one excess H₂O, molecular or hydrolysed into two hydroxyls, in a-GaZnO (Ga:Zn = 5:1) (at a site beside a void where it rests at charge 0 as a whole molecule, with O bonded to Ga at 1.96 Å) was studied in HSE06 (relaxed in HSE06) (remark: a learned potential made the glass; not checked against measurements, and a related check on crystals missed; one site in one model), where its energy of two hydroxyls relative to the intact molecule equals 0.16 eV.